[LAK on r2SCAN geometries] amorphous multicomponent oxide with In, Ga and Zn cations in a mole ratio of 1:1:4, In atom (bonded to 5 O; 2.87 Å from the defect) at interstitial H (charge -1; as H on metal; nearest metals Zn at 1.6 Å, Zn at 1.8 Å, In at 2.9 Å, Zn at 3.0 Å and In at 3.3 Å) (remark: such values missed their lab check, which had only other elements; a learned potential made the glass; usually not the lowest form at this charge): QCC C_Q for In-115 = 269 MHz
[LAK on r2SCAN geometries] amorphous InGaZnO4, In atom (neighbours O at 2.03, 2.09, 2.11, 2.22 and 2.26 Å; nearest metal Zn at 3.07 Å; 2.07 Å from the defect) at an O vacancy (charge +2; the missing O was bonded to 3 In; nearest metals In at 2.1 Å, In at 2.2 Å, In at 2.2 Å, Zn at 3.0 Å and In at 3.2 Å) (remark: such values missed their lab check, which had only other elements; a learned potential made the glass): QCC C_Q for In-115 = -211 MHz, asymmetry parameter of the nuclear quadrupole interaction = 0.56
[LAK on r2SCAN geometries] amorphous multicomponent oxide with In, Ga and Zn cations in a mole ratio of 5:1:3, In atom (bonded to 5 O; 2.90 Å from the defect) at interstitial H (charge +1; as a hydroxyl; nearest metals Zn at 2.2 Å, Ga at 2.4 Å, In at 2.5 Å, In at 2.8 Å and In at 2.9 Å) (remark: such values missed their lab check, which had only other elements; a learned potential made the glass): QCC C_Q for In-115 = 204 MHz
[HSE06 on r2SCAN geometries] amorphous multicomponent oxide with In, Ga and Zn cations in a mole ratio of 10:1:1, In atom (bonded to 5 O; to 4 O without the defect; 3.53 Å from the defect) at interstitial H (charge -1; as H on metal; nearest metals In at 1.8 Å, In at 1.8 Å, In at 3.2 Å, In at 3.3 Å and In at 3.5 Å) (remark: such values missed their lab check, which had only other elements; a learned potential made the glass; usually not the lowest form at this charge; includes a lasting rearrangement of the glass): QCC C_Q for In-115 = 134 MHz